Calculations on Zn2ZrN2 in P-3m1 (on the lattice of Mg2ZrN2) with PBEsol yield a calculated band-gap energy of 0.00 eV.